Calculated properties

[r2SCAN-L] CoWP2 [P63/mmc], substitutional Al impurity at the Co site (Al_Co), site fraction 1/8: electronic DOS in a window of about ±0.4 eV centered on the Fermi energy = 0.404 states/eV per atom
[optB88-vdW] Ir5Co4 [I4/mmm], (110) surface, 11.0 Å film (remark: not the ground state; doubtful: it includes the strain energy of another functional's geometry): surface energy σ = 3.27 J m⁻²